According to PET-MAD-S 1.6 (machine-learned potential), monoclinic InGaAl4N6 (indium gallium aluminum nitride) in Cm, No. 8 (-1% equibiaxial strain in (010)) has an energy relative to the unstrained cell of 2.713 meV/atom and a mean in-plane stress, positive in tension of -3.836 GPa.
According to GFN1-xTB (tight binding), tetragonal InGa2P3 (indium gallium phosphide) in I-4m2, No. 119 (+2.25% equibiaxial strain in (110)) has an energy relative to the unstrained cell of 7.359 meV/atom and a mean in-plane stress, positive in tension of 2.180 GPa.
At the PBEsol level, Zn5S2Se2Te in R3m (+1.6% biaxial strain in the (0001) plane, other dimensions held) shows an energy relative to the unstrained cell of 4.708 meV/atom and a mean in-plane stress, positive in tension of 2.270 GPa.
At the PBE+D3(BJ) level, monoclinic ordered Ga0.75Al0.25P0.5As0.5 in Cm, No. 8 (+1.5% axial strain along [001] at fixed cross-section) shows an energy relative to the unstrained cell of 2.245 meV/atom and a uniaxial stress, positive in tension of 2.153 GPa.
According to GFN1-xTB (tight binding), orthorhombic ordered Ge0.375Si0.625 in Amm2, No. 38 (ε_[010] = -2.4%, uniaxial) has an energy relative to the unstrained cell of 4.797 meV/atom and a uniaxial stress, positive in tension of -2.794 GPa.
At the PBEsol level, monoclinic LiNbO3 (lithium niobium oxide) in C2/m, No. 12 (-0.5% equibiaxial strain in (001)) shows an energy relative to the unstrained cell of 0.709 meV/atom and a mean in-plane stress, positive in tension of -1.311 GPa.
According to PBE, orthorhombic ordered In0.5Ga0.5Te in I222, No. 23 (ε_[100] = +0.75%, uniaxial) has an energy relative to the unstrained cell of 0.219 meV/atom and a uniaxial stress, positive in tension of 0.367 GPa.
At the EAM (force field) level, tetragonal ordered Zr0.5Ti0.5Cu in P4mm, No. 99 (+1% equibiaxial strain in (001)) shows an energy relative to the unstrained cell of 0.850 meV/atom and a mean in-plane stress, positive in tension of 0.898 GPa.